Hg2ZnTe3 in #119
functional: the RPA on the rivals' mixture (on r2SCAN's orbitals)
ΔE_RPA relative to the competing phase mixture: 12 meV/atom